Task: estimate the DFT (r2SCAN) result for an O atom (bonded to 1 In and 2 Ga at 1.85 to 2.20 Å) in low-density amorphous structure of InGaZnO4 at 5.24 grams per cubic centimetre (defect-free, quenched sample 1) (remark: such values missed their lab check; a learned potential made the glass).
Answer: ¹⁷O quadrupole coupling constant (C_Q) 5.49 MHz and asymmetry parameter η of the electric field gradient tensor 0.40